Simulation summary

Q: What does DFT (r2SCAN) give for Mg4Hf2Zr2Cu3AgIn4 (Cmm2)?
A: The average distance between Zr and its 14 nearest neighbours is 3.131 angstrom.

Q: What does DFT (r2SCAN) give for ZrTiNb₂Si₈ (C222)?
A: The average distance between Zr and its 14 nearest neighbours is 2.906 angstrom.